Within HSE06, BiAuRb2 (No. 63) is found to have a lattice constant a of 11.25 Å, a lattice constant b of 8.086 Å and a lattice constant c of 7.120 Å. A Rh-for-Bi substitution in BiLa2O2 (No. 139) (1/5 substitution) was studied in r²SCAN, where its lattice constant a equals 4.090 Å, its lattice constant c equals 14.21 Å, its mean distance from the doped site to its 20 nearest neighbours equals 4.036 Å and its change in volume per atom equals 0.476 %. H substituting for O (3-fold site) in Mg3V2O8 (R-3m) (1 in 32) was studied in HSE06, where its lattice constant a equals 6.013 Å, its lattice constant c equals 13.69 Å, its mean distance from the doped site to its nearest neighbour equals 1.728 Å and its change in volume per atom equals 0.554 %. Within r²SCAN, a Pd-for-Cu substitution in ZnCu2Sc3 (No. 123) (Pd doping level: 12.5%) is found to have a lattice constant a of 3.264 Å, a lattice constant c of 9.931 Å, a mean distance from the doped site to its 8 nearest neighbours of 2.829 Å and a change in volume per atom of 0.527 %.